A Ru_In center in ordered In0.25Al0.75As (P-43m, cubic) (ordered compound, μi set to the pure elements) was studied in DFT-HSE06 (remark: a hybrid suits this metal reservoir poorly; not checked against measurements), where its formation energy (EF = Eg/2) equals 2.10 eV, its stable charge state q at midgap EF equals 0.00 e, its charge-state +1 formation energy (EF at the VB maximum) equals 1.30 eV, its charge-state 0 formation energy (EF at the VB maximum) equals 2.10 eV, its charge-state -1 formation energy (EF at the VB maximum) equals 3.52 eV and its charge-state -2 formation energy (EF at the VB maximum) equals 5.33 eV. Within r2SCAN with HSE06 band edges, vanadium incorporated on the Si sublattice in hafnon (hafnium silicate) (μi = μi(pure element) for every species) (remark: not checked against measurements) is found to have a formation energy (EF = Eg/2) of 2.28 eV and a stable charge state q at midgap EF of 0.00 e. An Ir_Y center in YAG (YAG) (μi = μi(pure element) for every species) was studied in r2SCAN with HSE06 band edges (remark: not checked against measurements), where its formation energy (EF = Eg/2) equals 11.13 eV and its stable charge state q at midgap EF equals 0.00 e. As on Mg's site in MgZnO2 (Pmc21) (an ordered alloy, with the pure elements as reservoirs) was studied in r2SCAN with HSE06 band edges (remark: not checked against measurements), where its formation energy (EF = Eg/2) equals 4.33 eV and its stable charge state q at midgap EF equals 1 e. A K_Sb center in stibnite antimony trisulfide (Wyckoff position 4c, 6-fold coordinated by S, mean distance 2.84 Å, elemental reservoirs) was studied in r2SCAN+rVV10 with HSE06 band edges (remark: not checked against measurements), where its formation energy (EF = Eg/2) equals -1.75 eV and its stable charge state q at midgap EF equals -2 e. Au on Hf's site in 1T-HfS2 (P-3m1) (with the pure elements as reservoirs) was studied in rev-vdW-DF2 with HSE06 band edges (remark: not checked against measurements), where its formation energy (EF = Eg/2) equals 6.13 eV and its stable charge state q at midgap EF equals -1 e. A Mg_Zn center in zinc-blende ZnS (μi = μi(pure element) for every species) was studied in rev-vdW-DF2 with HSE06 band edges (remark: not checked against measurements), where its formation energy (EF = Eg/2) equals -1.18 eV and its stable charge state q at midgap EF equals 0.00 e. A Cu_i center in bixbyite lanthanum oxide (μi = μi(pure element) for every species) was studied in r2SCAN with HSE06 band edges (remark: a lower state may be missing; not checked against measurements), where its formation energy (EF = Eg/2) equals 1.38 eV and its stable charge state q at midgap EF equals 1 e. A Pd_Al center in ordered In0.5Al0.5P (P-4m2, tetragonal) (μi = μi(pure element) for every species) was studied in DFT-HSE06 (remark: a hybrid suits this metal reservoir poorly; not checked against measurements), where its formation energy (EF = Eg/2) equals 2.08 eV, its stable charge state q at midgap EF equals -1 e, its charge-state +1 formation energy (EF at the VB maximum) equals 2.19 eV, its charge-state 0 formation energy (EF at the VB maximum) equals 2.46 eV, its charge-state -1 formation energy (EF at the VB maximum) equals 3.21 eV and its charge-state -2 formation energy (EF at the VB maximum) equals 4.80 eV. A Br_O center in ferroelectric lithium niobate (R3c, rhombohedral) (μi = μi(pure element) for every species) was studied in rev-vdW-DF2 with HSE06 band edges (remark: not checked against measurements), where its formation energy (EF = Eg/2) equals 3.52 eV and its stable charge state q at midgap EF equals 1 e. Within DFT-HSE06, a N_Se center in ordered ZnSe0.25S0.75 (P-43m, cubic) (ordered compound, μi set to the pure elements) (remark: a lower state may be missing; not checked against measurements) is found to have a formation energy (EF = Eg/2) of 2.40 eV, a stable charge state q at midgap EF of -1 e and a charge-state -1 formation energy (EF at the VB maximum) of 3.92 eV. Interstitial Si in rhombohedral LaAlO3 (R-3c) (with the pure elements as reservoirs) was studied in r2SCAN with HSE06 band edges (remark: a lower state may be missing; an unsure finite-size correction; not checked against measurements), where its formation energy (EF = Eg/2) equals 5.04 eV and its stable charge state q at midgap EF equals 4 e. A C_i center in ordered Ga0.25Al0.75P (P-43m, cubic) (ordered compound, μi set to the pure elements) was studied in r2SCAN with HSE06 band edges (remark: a lower state may be missing; not checked against measurements), where its formation energy (EF = Eg/2) equals 4.32 eV and its stable charge state q at midgap EF equals 0.00 e. Within r2SCAN with HSE06 band edges, vanadium incorporated on the B sublattice in cubic boron arsenide (F-43m, cubic) (μi = μi(pure element) for every species) (remark: not checked against measurements) is found to have a formation energy (EF = Eg/2) of 2.97 eV and a stable charge state q at midgap EF of 0.00 e. Within DFT-HSE06, Ca on Bi's site in BiSbTe3 (P2/m) (an ordered alloy, with the pure elements as reservoirs) (remark: an unsure finite-size correction; not checked against measurements) is found to have a formation energy (EF = Eg/2) of -2.90 eV, a stable charge state q at midgap EF of -1 e and a charge-state -1 formation energy (EF at the VB maximum) of -2.58 eV. A Bi_C center in silicon carbodiimide nitride (Si2CN4) (Aea2, orthorhombic) (μi = μi(pure element) for every species) was studied in r2SCAN with HSE06 band edges (remark: not converged with the cell's size; not checked against measurements), where its formation energy (EF = Eg/2) equals 3.83 eV and its stable charge state q at midgap EF equals -1 e.